DFT results

1. short-circuited TiN(111)/Pca2_1-HfO2(001)/TiN(111) heterostructure with each electrode terminated by its Ti plane, 8 cation planes thick, rock-salt TiN strained to fit the film, abrupt single-domain model, polarization counted from cubic fluorite: LDA on r2SCAN+rVV10 geometries (remark: the same calculation in HSE06 missed its lab check) φBn at the interface where P points from the electrode into the film 0.95 eV, Φn (P pointing toward the interface) 0.96 eV, Schottky barrier for holes ΦBp (P away from the contact) 3.36 eV, depth of the valence-band maximum below the electrode Fermi level (P toward the interface) 3.35 eV
2. an O vacancy near the interface of amorphous Al2O3 on bixbyite In2O3(001), 1.1 Å into the amorphous Al2O3 from interface 2, total charge 0, reaction: the O vacancy + H2 → 2 H on its cations: RPBE (remark: one path at one site in one model; an end point may not be fully relaxed; may include a change elsewhere in the stack; not checked against measurements) energy difference between final and initial states, E_f − Ei -0.84 eV
3. m-ZrO2, Cu_Zr center, charge +1, spin 1, about C1 symmetry, nucleus: Zr with 7 O at 2.07 to 2.19 Å, 4.46 Å from the atom with the most spin: PBEsol on HSE06 geometries (remark: a lower, rearranged state exists) atomic spin population (Voronoi partitioning) -0.016 electrons
4. V_O near the a-HfO2/a-Al2O3 interface, 1.9 Å into the amorphous Al2O3 from interface 2, at a site bonded to 3 Al + 1 Hf: TASK (remark: one site in one model; a metastable level in HSE06; not converged with the cell's size; the same calculation in HSE06 missed its lab check) defect level (+1/0) above EV of a-HfO2 2.77 eV
5. polar o-Hf0.5Zr0.5O2 with 6.25% of the cations replaced by Ga and 1.56% of the O sites left vacant as compensation, stress-free, one quasi-random Hf15Zr15Ga2O63 cell, single domain, axis 1 the long one and 3 along the polarization as counted from fluorite: r2SCAN+rVV10 (remark: not checked against measurements) elastic constant C11 338 GPa, elastic constant C22 392 GPa, elastic constant C33 397 GPa, elastic constant C23 133 GPa, elastic constant C13 104 GPa, elastic constant C12 134 GPa
6. amorphous InGaZnO4, O atom (neighbours Ga at 1.86 Å (which has 4 O), In at 2.22 Å (4 O), In at 2.25 Å (6 O); 2.78 Å from the defect) at an O vacancy (charge +1; the missing O was bonded to 2 In and 2 Zn; nearest metals In at 2.1 Å, Zn at 2.4 Å, In at 2.4 Å, Zn at 2.8 Å and Zn at 3.8 Å): r²SCAN (remark: not checked against measurements; a learned potential made the glass; it may ionize in a larger cell; this form is never the stable one in HSE06) isotropic ¹⁷O hyperfine constant a_iso -123 MHz, principal ¹⁷O HFCC (smallest in magnitude) -115 MHz, ¹⁷O hyperfine principal value (intermediate in magnitude) -116 MHz, ¹⁷O hyperfine coupling Azz (largest-magnitude principal value) -137 MHz
7. AlN (wurtzite), Gd content 16.7% of cation sites, (0001) film at -3% biaxial strain, one quasi-random Al40Gd8N48 cell: LDA (remark: the same calculation in r2SCAN+rVV10 missed its lab check) electromechanical coupling coefficient k_t² 3.5 %
8. clean RuAl(110), surface Al atom (bonded to 6 Ru and Al, and to O of the adsorbate; 0.2 Å above the adsorbate-free surface's top heavy atom) beside reacted RuO4 (split into O2Ru (on Al and Ru) and 2 × O (on Al and Ru)), coverage 1.00 per nm²: PBEsol ΔSCF on r2SCAN+rVV10 geometries (remark: its lab check passed, but had no case like this; its calibration, in a metal, may not carry over; other products may be lower) binding energy Eb of the aluminum 2p3/2 level with respect to the Fermi energy after calibration to one experimental line 72.15 eV
9. 2H-AlN, nearest-neighbor C_N–V_N pair, in its lowest form at each charge: DD-r2SCAN (remark: not checked against measurements) algebraically smallest eigenvalue of Pij, the elastic dipole tensor, in the 0 charge state (positive if the crystal expands) 1.5 eV, intermediate eigenvalue of the elastic dipole tensor in charge state 0 (positive for lattice expansion) 4.5 eV, largest eigenvalue of the defect force-dipole tensor at charge 0 (positive when the defect expands the lattice) 6.2 eV
10. ordered Hf0.5Zr0.5O2 (Pc, no. 7), nearest-neighbor F_O–Si_Hf pair, polar orthorhombic phase, Hf and Zr in alternate (001) planes, charge -1, on the O site with 2 Hf at 2.13 to 2.25 Å and 2 Zr at 2.13 to 2.26 Å, atom: Hf with 6 O at 2.06 to 2.20 Å and 1 F at 2.10 Å, 2.1 Å from the defect: r2SCAN ΔSCF (remark: such values missed their lab check, which had only other elements; the frozen core may make Hf's shifts 10 to 20% too large) Hf 4f XPS chemical shift relative to the defect-free host -0.34 eV, Hf 4f initial-state CLS vs. defect-free bulk -0.24 eV, final-state contribution to the Hf 4f core-level shift relative to the perfect crystal -0.10 eV
11. gas-phase protolysis Si(CH3)3(N(CH3)2) + CH3OH → Si(CH3)3(OCH3) + HN(CH3)2: transition-state theory with Eckart tunneling on PBE0-D3(BJ)//ωB97X-D3(BJ) (remark: the same calculation in ωB97M-V missed its lab check on rates) log10 of the high-pressure-limit rate constant (cm³ molecule⁻¹ s⁻¹) at 100 °C -25.1, log10 of the high-pressure-limit rate constant (cm³ molecule⁻¹ s⁻¹) at 200 °C -22.9, log10 of the high-pressure-limit rate constant (cm³ molecule⁻¹ s⁻¹) at 300 °C -21.5, log10 of the high-pressure-limit rate constant (cm³ molecule⁻¹ s⁻¹) at 400 °C -20.5
12. Ir (Fm-3m, no. 225), freestanding 0.67 nm (111) film, 3 atomic layers, 300 K, current along [10-1], by projection on atomic spheres: r²SCAN G_layer/G_total (ballistic, layer 1 from the top) 33.7 %, G_layer/G_total (ballistic, layer 2 from the top) 32.6 %
13. amorphous In-Ga oxide (In:Ga = 1:1), O vacancy holding one H (charge 0; as H on metal; the missing O was bonded to 2 In and 1 Ga; nearest metals Ga at 1.8 Å, In at 2.3 Å, In at 2.6 Å, In at 3.7 Å and In at 3.7 Å): HSE06 on r2SCAN geometries (remark: not checked against measurements; a learned potential made the glass; it may ionize in a larger cell; this form is never the stable one in HSE06) square root of the second central moment of the full EPR spectrum due to In, Ga and H hyperfine interactions 803.3 mT, standard deviation of the complete electron paramagnetic resonance line shape from hyperfine coupling to all indium, gallium and hydrogen nuclei but the single largest contributor 19.9 mT, participation ratio P of the spin distribution (~180-atom cell, whole cell = 1) 0.022
14. a single W adatom on Mo(100): RPBE (remark: the same calculation in r2SCAN+rVV10 missed its lab check on barriers) Ed (hopping, easiest direction) 2.140 eV, activation energy for adatom exchange with a surface atom 1.540 eV
15. clean W(110) surface, reaction [S]* + AlCl3 → Cl* + [S]AlCl2* at a full inhibitor layer of butanethiol (bound by BuSH → C4H9* + S* + ½ H2; 2.7 per nm²), 1.48 nm² cell: optB88-vdW//r2SCAN+rVV10 (remark: not checked against measurements; an unconfirmed saddle) ETS − E(separated reactants) -0.45 eV, reaction barrier from the adsorbed state 1.35 eV
16. gas-phase dissociative ionization e⁻ + OSiMe3 → SiMe3 + O⁺ + 2 e⁻, parent molecule: trimethylsiloxyl radical: B2GP-PLYP-D3(BJ)//ωB97X-D3(BJ) (remark: not checked against measurements) thermochemical reaction threshold ΔE(0 K) 18.50 eV
17. ZnH(NiPr2)(g) dissociating to ZnH(g) and NiPr2(g): B2GP-PLYP-D3(BJ)//ωB97X-D3(BJ) (remark: not checked against measurements) bond dissociation energy (BDE) at 0 K 3.16 eV
18. an isolated pair of neutral Xe and Ta atoms, lowest electronic state found, positive if the Ta end is positive: scalar-relativistic r2SCAN dipole moment μ at an interatomic distance of 0.9 Å -4.68 D, dipole moment μ at an interatomic distance of 1 Å -3.68 D, dipole moment μ at an interatomic distance of 1.1 Å -2.52 D, dipole moment μ at an interatomic distance of 1.2 Å -1.76 D, dipole moment μ at an interatomic distance of 1.3 Å -1.24 D, dipole moment μ at an interatomic distance of 1.4 Å -0.20 D
19. bare Ru(0001) surface, ordered monolayer of the phosphonic acid C8H19O3P (R-PO(OH)2 → RPO3* + H2, R = octyl), 3.97 molecules per nm², 1 per cell: rev-vdW-DF2 (remark: this kind of calculation missed its lab check; such tilts were far too large) cant angle of the chains from the surface normal 44 °
20. bulk CoCl2 (R-3m), etch reaction CoCl2(s) + en(g) → CoCl2(en)(g) (en = ethylenediamine): ωB97M-V//r2SCAN+rVV10 (remark: only r2SCAN+rVV10 has a lab check's verdict) overall ΔE per removed atom 0.25 eV
21. isolated neutral Re–Pt atom pair, lowest electronic state found: scalar-relativistic r2SCAN excitation energy from the lowest to the next electron configuration found at 1.1 Å 0.18 eV, excitation energy from the lowest to the next electron configuration found at 1.2 Å 0.05 eV, excitation energy from the lowest to the next electron configuration found at 1.3 Å 0.01 eV, excitation energy from the lowest to the next electron configuration found at 1.4 Å 0.26 eV, excitation energy from the lowest to the next electron configuration found at 1.5 Å 0.40 eV, excitation energy from the lowest to the next electron configuration found at 1.6 Å 0.33 eV
22. chlorine interstitial in the subsurface region of Pt(111), 2.1 Cl atoms/nm², most stable site 2.15 to 4.3 Å deep: rev-vdW-DF2 (remark: a host atom moved far off its site) vertical offset of Cl above the highest atoms of the clean substrate -2.32 angstrom, closest chlorine–platinum contact distance 2.31 angstrom, AIM atomic charge q_Cl -0.19 e
23. Co(C2H5)Cl adsorbed on Al/Co-terminated CoAl(110): rev-vdW-DF2 (remark: the program warned about an electronic state) Bader net charge Q_ads -0.56 e, ΔΦ (after minus before adsorption) at one adsorbate per 0.91 nm² -0.28 eV, harmonic ν_max of the adsorbate 3014 1/cm
24. In-Zn-O in the amorphous phase (In:Zn at. ratio 1:3), O atom (of those within 4 Å) whose 1s level changes most at an O vacancy (charge +2): r²SCAN (remark: such values missed their lab check; a learned potential made the glass; some sites include a lasting rearrangement of the glass) average absolute ¹⁷O quadrupole coupling constant C_Q for 16 sites 2.93 MHz, minimum absolute nuclear quadrupole coupling constant C_Q of oxygen-17 among 16 sites 2.01 MHz, highest absolute value of C_Q(¹⁷O) across 16 sites 4.96 MHz, site-to-site variation in the absolute ¹⁷O quadrupole coupling constant C_Q (1σ, 16 sites) 0.80 MHz, site-averaged magnitude of C_Q for ¹⁷O coordinated to 2 In and 2 Zn (4 sites) 2.60 MHz, site-averaged magnitude of C_Q for ¹⁷O coordinated to 1 In and 3 Zn (6 sites) 2.54 MHz